1. Pb2TeO5 (C2/c), conduction-band electrons: HSE06 + SOC Seebeck coefficient α for a doping density of 1e+18/cm³ at 600 K -546 μV/K, Seebeck coefficient α for a doping density of 1e+19/cm³ at 600 K -349 μV/K, Seebeck coefficient α for a doping density of 1e+20/cm³ at 600 K -168 μV/K, Seebeck coefficient α for a doping density of 1e+21/cm³ at 600 K -69 μV/K
2. CuMnHfSe4 (copper manganese hafnium selenide) (Imma): r2SCAN (remark: may be too low, without LO-TO splitting) maximum phonon frequency 235 cm⁻¹
3. copper vanadium selenide (Cu3VSe4) (P-43m), Cu 2p core level, reference: copper, in space group 225: r2SCAN binding energy EB (E_VBM = 0) 932.67 eV, XPS binding energy shift -0.03 eV, core-level shift excluding final-state screening -0.59 eV, final-state contribution to the core-level shift 0.56 eV
4. Li-Y-Bi compound Li3YBi2 (P-3m1), holes in the valence band: r2SCAN + SOC (remark: The undoped crystal's own electrons and holes change the coefficient by 10 μV/K or more up to 10²⁰ per cm³ at 300 K, up to 10²⁰ at 600 K and up to 10²⁰ at 900 K, and the second set's often at heavier doping and lower temperature too. Those values, of which some even have their sign reversed, hang on the overlap, and on giving electrons and holes the same relaxation time. r2SCAN can close a real gap. HSE06 gives these bands no gap) highest power factor normalised by the relaxation time at 300 K 1.9 ×10¹⁰ W/(m K² s), highest power factor normalised by the relaxation time at 600 K 7.2 ×10¹⁰ W/(m K² s), highest power factor normalised by the relaxation time at 900 K 14 ×10¹⁰ W/(m K² s)
5. chromium(III) chloride (CrCl3) (C2/m), temp. 300 K: r2SCAN+U+rVV10 ω at 50% κph accumulation 64 cm⁻¹, ω at 90% κph accumulation 156 cm⁻¹
6. SnSiP3 (Pnma): r2SCAN mean Sn on-site force constant 87 N/m, mean Si on-site force constant 208 N/m, mean P on-site force constant 161 N/m
7. MnI2 (P-3m1): r2SCAN+U+rVV10 energy above hull (E_hull) 0.0 meV per atom, mass per unit volume 5.04 g/cm^3, SOC-corrected formation energy -0.831 eV/atom [experiment: density = 4.984 g/cm³ (CdI2 type, X-ray lattice constants), formation enthalpy = -243 kJ/mol, or -0.84 eV/atom (298 K)]
8. Cs2Hg3I8·H2O (Cm): r2SCAN+rVV10 and r2SCAN ν of the strongest IR band 3720 cm⁻¹, infrared intensity IIR of the strongest IR-active phonon 634 km/mol, infrared intensity sum 2330 km/mol, ωLO,max 3722 cm⁻¹
9. wurtzite-derived Mg2SbN3: r2SCAN average Mg vibrational frequency ωav 323 cm⁻¹, average Sb vibrational frequency ωav 208 cm⁻¹, average N vibrational frequency ωav 525 cm⁻¹
10. KGaS2 (C2/c): r2SCAN static dielectric constant ε0 13
11. silver sulfate (Ag2SO4) (I-42m), holes in the valence band: r2SCAN + SOC highest power factor normalised by the relaxation time at 300 K 4.8 ×10¹⁰ W/(m K² s), highest power factor normalised by the relaxation time at 600 K 13 ×10¹⁰ W/(m K² s), highest power factor normalised by the relaxation time at 900 K 22 ×10¹⁰ W/(m K² s)
12. Au3AsS3 (R3c), holes in the valence band: HSE06 + SOC Seebeck coefficient α for a doping density of 1e+18/cm³ at 300 K 514 μV/K, Seebeck coefficient α for a doping density of 1e+19/cm³ at 300 K 318 μV/K, Seebeck coefficient α for a doping density of 1e+20/cm³ at 300 K 146 μV/K, Seebeck coefficient α for a doping density of 1e+21/cm³ at 300 K 64 μV/K